clean copper (100) surface, ordered monolayer of the thiol C11H25NS (R-SH → RS* + ½ H2, R = 11-aminoundecyl), packing density 3.94 molecules/nm², 1 per supercell; rev-vdW-DF2 (remark: this kind of calculation missed its lab check; without the metal adatoms that real thiolates bind; such changes were mostly too negative); WF shift vs. uncoated substrate -2.58 eV
clean ruthenium (10-10) surface, ordered monolayer of the thiol C4H10S (R-SH → RS* + ½ H2, R = butyl), packing density 4.36 molecules/nm², 1 per supercell; BEEF-vdW on rev-vdW-DF2 geometries (remark: this kind of calculation missed its lab check; such changes were mostly too negative); WF shift vs. uncoated substrate -0.93 eV
clean platinum (111) surface, ordered monolayer of the phosphonic acid C8H19O3P (R-PO(OH)2 → RPO3H* + ½ H2, R = octyl), packing density 5 molecules/nm², 1 per supercell; rev-vdW-DF2 (remark: this kind of calculation missed its lab check; such changes were mostly too negative; includes a rearrangement of the surface); WF shift vs. uncoated substrate -2.33 eV
clean monoclinic WO3(001), ordered monolayer of C6H6O (R-OH → RO* + H*, R = phenyl, H* on a surface anion), packing density 1.84 molecules/nm², 1 per supercell; rev-vdW-DF2 (remark: this kind of calculation missed its lab check; such changes were mostly too negative; protons moved, so the layer isn't quite the equation's product); work function shift relative to the uncoated surface, from the vacuum potential step in the absence of band bending -0.95 eV
bare WC(0001), ending in W, ordered monolayer of the carboxylic acid C5H10O2 (R-COOH → RCOO* + ½ H2, R = butyl), 3.9 molecules per nm², 2 per cell; r²SCAN+rVV10 on rev-vdW-DF2 geometries (remark: this kind of calculation missed its lab check; such changes were mostly too negative; a carboxylate has bent over, and binds through its carbon too); WF shift vs. uncoated substrate -1.41 eV
uncoated rutile-phase SnO2(110), ordered monolayer of the sulfonic acid C4H10O3S (R-SO3H → RSO3* + H*, R = butyl, H* on a surface anion), packing density 3.11 molecules/nm², 2 per supercell; optB88-vdW on rev-vdW-DF2 geometries (remark: this kind of calculation missed its lab check; sensitive to the slab's thickness; such changes were mostly too negative); work function shift relative to the uncoated surface, from the vacuum potential step in the absence of band bending -1.47 eV
clean aluminum (111) surface, ordered monolayer of the thiol C7H8S (R-SH → RS* + ½ H2, R = benzyl), packing density 4.84 molecules/nm², 2 per supercell; rev-vdW-DF2 (remark: this kind of calculation missed its lab check; such changes were mostly too negative; a thicker slab binds a little more weakly); WF shift vs. uncoated substrate -0.76 eV
clean silver (111) surface, ordered monolayer of the phosphonic acid C11H25O3P (R-PO(OH)2 → RPO3H* + ½ H2, R = undecyl), packing density 4.63 molecules/nm², 1 per supercell; r²SCAN+rVV10 on rev-vdW-DF2 geometries (remark: this kind of calculation missed its lab check; such changes were mostly too negative); WF shift vs. uncoated substrate -0.66 eV
adsorbate-free θ-phase TaN(0001) with Ta as the top layer, ordered monolayer of the phosphonic acid C4H11O3P (R-PO(OH)2 → RPO3H* + ½ H2, R = butyl), packing density 4.48 molecules/nm², 1 per supercell; optB88-vdW on rev-vdW-DF2 geometries (remark: this kind of calculation missed its lab check; such changes were mostly too negative; noisy by about 0.05 eV; its size may be too small, as electrons may leak into the layer); WF shift vs. uncoated substrate -3.50 eV
clean (1-102) facet of α-phase Al2O3, ordered monolayer of the carboxylic acid C11H5F17O2 (R-COOH → RCOO* + H*, R = 1H,1H,2H,2H-perfluorodecyl, H* on a surface anion), packing density 3.08 molecules/nm², 3 per supercell; rev-vdW-DF2 (remark: this kind of calculation missed its lab check; such changes were mostly too negative); work function shift relative to the uncoated surface, from the vacuum potential step in the absence of band bending -0.07 eV
clean nickel (111) surface, ordered monolayer of the phosphonic acid C11H25O3P (R-PO(OH)2 → RPO3H* + ½ H2, R = undecyl), packing density 3.85 molecules/nm², 1 per supercell; BEEF-vdW on rev-vdW-DF2 geometries (remark: this kind of calculation missed its lab check; such changes were mostly too negative); WF shift vs. uncoated substrate -0.90 eV
clean (110) facet of NiAl, ordered monolayer of the carboxylic acid C11H5F17O2 (R-COOH → RCOO* + ½ H2, R = 1H,1H,2H,2H-perfluorodecyl), packing density 3.46 molecules/nm², 2 per supercell; rev-vdW-DF2 (remark: this kind of calculation missed its lab check; such changes were mostly too negative); WF shift vs. uncoated substrate 0.09 eV
clean (10-10) facet of GaN, ordered monolayer of the amine C8H19N (R-NH2 → RNH2*, R = octyl), packing density 4.06 molecules/nm², 2 per supercell; BEEF-vdW on rev-vdW-DF2 geometries (remark: this kind of calculation missed its lab check; such changes were mostly too negative; protons moved, so the layer isn't quite the equation's product); work function shift relative to the uncoated surface, from the vacuum potential step in the absence of band bending -1.50 eV
clean gold (111) surface, ordered monolayer of the alkyne C8H6 (R-C≡CH → RCC* + ½ H2, R = phenyl), packing density 4.58 molecules/nm², 2 per supercell; BEEF-vdW on rev-vdW-DF2 geometries (remark: this kind of calculation missed its lab check; such changes were mostly too negative; without the herringbone reconstruction); WF shift vs. uncoated substrate -1.85 eV
clean (10-10) facet of AlN, ordered monolayer of the amine C12H27N (R-NH2 → RNH2*, R = dodecyl), packing density 4.32 molecules/nm², 2 per supercell; optB88-vdW on rev-vdW-DF2 geometries (remark: this kind of calculation missed its lab check; such changes were mostly too negative; protons moved, so the layer isn't quite the equation's product); work function shift relative to the uncoated surface, from the vacuum potential step in the absence of band bending -0.62 eV
clean tantalum (110) surface, ordered monolayer of the thiol C11H24OS (R-SH → RS* + ½ H2, R = 11-hydroxyundecyl), packing density 5.21 molecules/nm², 2 per supercell; rev-vdW-DF2 (remark: this kind of calculation missed its lab check; such changes were mostly too negative); WF shift vs. uncoated substrate -1.94 eV